First-principles data

chromium diselenide, 2D form, uniaxial ΔL/L_0 = +2% along the in-plane direction orthogonal to a shortest lattice vector by SevenNet-l3i5 (machine-learned potential) -> elastic strain energy 1.172 meV/atom, 2D uniaxial stress σ (positive in tension) 0.539 N/m